First-principles data

[PBEsol] Q³ α-cristobalite SiO2(101) surface (4.9 SiOH nm⁻²), band of the bend of OH bonded to Al (mixed with the motion of the slab's own bonds; the lower in wavenumber of 2 such; one mode per cell) at the reacting site before the step Al-O-H* + Hf(NMe2)4 → Al-O-Hf(NMe2)3* + HNMe2 (earlier: AlMe3 monomer binds at O-H and loses Me as CH4, then H2O replaces the grafted group's Me with OH, releasing CH4 (twice)), in-plane cell area of 1.6 nm² (remark: not checked against measurements; less sure, as it couples to atoms that were held; rough, from few k-points): infrared intensity (per cell, summed over both in-plane directions) = 240 km/mol